Na2CeGeSe4 (space group P2/m) by r²SCAN+rVV10 -> occupation n_5d per Ce atom 2.2, occupation n_4f per Ce atom 1.0, cerium 4f band centre (filled states only, valence band top at zero) -1.14 eV, occupation n_4s per Ge atom 1.9, germanium 4s band centre (filled states only, valence band top at zero) -6.25 eV, occupation n_4p per Ge atom 1.8
Cd2MnTe3 (space group P3m1) by r²SCAN+rVV10 -> occupation n_4d per Cd atom 10, cadmium 4d band centre (filled states only, valence band top at zero) -8.32 eV, occupation n_3d per Mn atom 5.4, manganese 3d band centre (filled states only, valence band top at zero) -3.04 eV, occupation n_5s per Te atom 1.9, tellurium 5s band centre (filled states only, valence band top at zero) -10.82 eV
orthorhombic YSc2Rh (space group Cmcm, No. 63) by r2SCAN -> occupation n_4d per Y atom 2.1, centre of gravity of the occupied Y 4d states with respect to the Fermi energy -1.53 eV, occupation n_3d per Sc atom 1.7, centre of gravity of the occupied Sc 3d states with respect to the Fermi energy -1.57 eV, occupation n_4d per Rh atom 8.4, centre of gravity of the occupied Rh 4d states with respect to the Fermi energy -2.88 eV
Y6Bi2SbSe3 (space group C2/m) by r²SCAN+rVV10 -> occupation n_4d per Y atom 2.1, occupation n_6s per Bi atom 1.6, centre of gravity of the occupied Bi 6s states with respect to the Fermi energy -11.44 eV, occupation n_6p per Bi atom 3.8, centre of gravity of the occupied Bi 6p states with respect to the Fermi energy -2.80 eV, occupation n_5s per Sb atom 1.5
tetragonal Mg2HfPd3 (space group P4/mmm, No. 123) by r2SCAN -> occupation n_5d per Hf atom 2.9, centre of gravity of the occupied Hf 5d states with respect to the Fermi energy -3.16 eV, occupation n_4d per Pd atom 9.4, centre of gravity of the occupied Pd 4d states with respect to the Fermi energy -3.59 eV
triclinic C18H17ClO2S (space group P-1, No. 2) by r²SCAN+rVV10 -> occupation n_3p per S atom 2.7, sulfur 3p band centre (filled states only, valence band top at zero) -5.38 eV, occupation n_3p per Cl atom 5.1, chlorine 3p band centre (filled states only, valence band top at zero) -3.84 eV
triclinic AsOF3 (space group P1, No. 1) by r²SCAN+rVV10 -> occupation n_4s per As atom 0.6, arsenic 4s band centre (filled states only, valence band top at zero) -9.08 eV, occupation n_4p per As atom 1.0, arsenic 4p band centre (filled states only, valence band top at zero) -5.08 eV, occupation n_2p per O atom 4.9, oxygen 2p band centre (filled states only, valence band top at zero) -2.13 eV
Ti4AlGeC2 (space group P-6m2) by r2SCAN -> occupation n_4p per Ge atom 2.9, centre of gravity of the occupied Ge 4p states with respect to the Fermi energy -3.26 eV, occupation n_2p per C atom 3.4, centre of gravity of the occupied C 2p states with respect to the Fermi energy -3.56 eV
SnH2F2 (space group P21) by r²SCAN+rVV10 -> occupation n_2p per F atom 5.6, fluorine 2p band centre (filled states only, valence band top at zero) -4.04 eV
monoclinic Mn2N (space group C2/m, No. 12) by r2SCAN -> occupation n_3d per Mn atom 5.4, centre of gravity of the occupied Mn 3d states with respect to the Fermi energy -3.19 eV, occupation n_2p per N atom 4.4, centre of gravity of the occupied N 2p states with respect to the Fermi energy -5.29 eV
La2SF4 (space group P42/mnm) by r2SCAN -> occupation n_5d per La atom 1.1, lanthanum 5d band centre (filled states only, valence band top at zero) -3.41 eV, occupation n_4f per La atom 0.2, lanthanum 4f band centre (filled states only, valence band top at zero) -2.63 eV, occupation n_3p per S atom 4.7, sulfur 3p band centre (filled states only, valence band top at zero) -0.65 eV
monoclinic AgAlSi2O6 (space group C2/c, No. 15) by r2SCAN -> occupation n_4d per Ag atom 9.9, silver 4d band centre (filled states only, valence band top at zero) -1.77 eV, occupation n_3p per Al atom 0.7, aluminum 3p band centre (filled states only, valence band top at zero) -4.87 eV, occupation n_3p per Si atom 0.9, silicon 3p band centre (filled states only, valence band top at zero) -5.66 eV
cubic CaLaAuIn (space group F-43m, No. 216) by r2SCAN -> occupation n_5s per In atom 1.4, centre of gravity of the occupied In 5s states with respect to the Fermi energy -5.32 eV, occupation n_5p per In atom 2.6, centre of gravity of the occupied In 5p states with respect to the Fermi energy -1.27 eV
tetragonal SrRh2SiP (space group I4mm, No. 107) by r2SCAN -> occupation n_4d per Rh atom 8.4, centre of gravity of the occupied Rh 4d states with respect to the Fermi energy -3.61 eV, occupation n_3p per Si atom 2.8, centre of gravity of the occupied Si 3p states with respect to the Fermi energy -4.01 eV, occupation n_3p per P atom 3.8, centre of gravity of the occupied P 3p states with respect to the Fermi energy -4.64 eV
triclinic C12H20N4O12P4 (space group P-1, No. 2) by r²SCAN+rVV10 -> occupation n_2p per C atom 2.8, carbon 2p band centre (filled states only, valence band top at zero) -4.52 eV, occupation n_1s per H atom 0.6, hydrogen 1s band centre (filled states only, valence band top at zero) -5.65 eV, occupation n_3p per P atom 1.2, phosphorus 3p band centre (filled states only, valence band top at zero) -5.20 eV
hexagonal Ti4InGeC2 (space group P-6m2, No. 187) by r2SCAN -> occupation n_4s per Ge atom 1.5, centre of gravity of the occupied Ge 4s states with respect to the Fermi energy -8.74 eV, occupation n_4p per Ge atom 2.9, centre of gravity of the occupied Ge 4p states with respect to the Fermi energy -3.17 eV, occupation n_2p per C atom 3.4, centre of gravity of the occupied C 2p states with respect to the Fermi energy -3.64 eV
orthorhombic Y6ZnIn5 (space group Cmmm, No. 65) by r2SCAN -> occupation n_4d per Y atom 2.2, centre of gravity of the occupied Y 4d states with respect to the Fermi energy -1.95 eV, occupation n_3d per Zn atom 10, centre of gravity of the occupied Zn 3d states with respect to the Fermi energy -7.30 eV, occupation n_5s per In atom 1.2, centre of gravity of the occupied In 5s states with respect to the Fermi energy -5.93 eV
orthorhombic RbCuCl3 (space group Pbcn, No. 60) by r²SCAN+U+rVV10 -> occupation n_4p per Rb atom 6.0, rubidium 4p band centre (filled states only, valence band top at zero) -8.89 eV, occupation n_3d per Cu atom 9.3, copper 3d band centre (filled states only, valence band top at zero) -3.34 eV, occupation n_3p per Cl atom 5.6, chlorine 3p band centre (filled states only, valence band top at zero) -1.80 eV
K2TiI2Br4 (space group C2/m) by r²SCAN+rVV10 -> occupation n_3p per K atom 6.0, potassium 3p band centre (filled states only, valence band top at zero) -12.61 eV, occupation n_3d per Ti atom 2.5, titanium 3d band centre (filled states only, valence band top at zero) -2.48 eV, occupation n_5p per I atom 5.4, iodine 5p band centre (filled states only, valence band top at zero) -1.09 eV
triclinic C12H14MgN4O10 (space group P-1, No. 2) by r²SCAN+rVV10 -> occupation n_1s per H atom 0.5, hydrogen 1s band centre (filled states only, valence band top at zero) -5.74 eV
tetragonal YNi2Ge2 (space group P4/nmm, No. 129) by r2SCAN -> occupation n_4d per Y atom 2.2, centre of gravity of the occupied Y 4d states with respect to the Fermi energy -2.84 eV, occupation n_3d per Ni atom 8.9, centre of gravity of the occupied Ni 3d states with respect to the Fermi energy -2.18 eV, occupation n_4s per Ge atom 1.4, centre of gravity of the occupied Ge 4s states with respect to the Fermi energy -9.27 eV
tetragonal Ba2Mg4InSi3 (space group P-4m2, No. 115) by r2SCAN -> occupation n_3p per Si atom 4.1, centre of gravity of the occupied Si 3p states with respect to the Fermi energy -1.75 eV
WMnRhIr (space group Pmmm) by r2SCAN -> occupation n_5d per W atom 4.9, centre of gravity of the occupied W 5d states with respect to the Fermi energy -3.43 eV, occupation n_3d per Mn atom 5.7, centre of gravity of the occupied Mn 3d states with respect to the Fermi energy -2.59 eV, occupation n_4d per Rh atom 8.2, centre of gravity of the occupied Rh 4d states with respect to the Fermi energy -3.35 eV
triclinic CsCuIBr6 (space group P1, No. 1) by r²SCAN+rVV10 -> occupation n_4p per Br atom 5.4, bromine 4p band centre (filled states only, valence band top at zero) -1.80 eV